Crystal	Symmetry	System	Functional	Remark	Result
Rh	Fm3̄m	unsupported 0.38-nm-thick nanosheet with (100) faces, made, 2 atomic layers	DFT-r2SCAN	magnetic here, unlike the bulk, perhaps spuriously; functionals differ widely on its moments	density of states at the Fermi level 1.62 states/(eV atom)
gas-phase dissociation AsH(vinyl)⁻ → AsH + C2H3⁻	-	-	ωB97M-V//ωB97X-D3(BJ)	not checked against measurements	dissociation energy at 0 K 3.54 eV
the reaction CH2C(C)CH* → CHC(C)CH* + H* on Mo(111)	-	-	harmonic transition-state theory on optB88-vdW//rev-vdW-DF2	the same calculation in rev-vdW-DF2 missed its lab check on barriers	log10 of the forward rate constant in s⁻¹ (200 °C) 4.8; log10 of the forward rate constant in s⁻¹ (300 °C) 6.2; log10 of the forward rate constant in s⁻¹ (400 °C) 7.2; log10 of the backward rate constant in s⁻¹ (300 °C, per site at unit coverages) 4.1
bare Cu(111) slab	-	reaction Mo(NtBu)2(NMe2)2 → Mo(NtBu)(NMe2)2* + NtBu* (Mo(NtBu)2(NMe2)2 = bis(tert-butylimido)bis(dimethylamido)molybdenum), 1.48 nm² cell, gas at 10 Pa	transition-state theory on rev-vdW-DF2//r2SCAN+rVV10	this method missed its lab check on sticking probabilities; with estimated vibrations	log10 of the rate constant of the reaction from the adsorbed state in s⁻¹ (250 °C) 2.7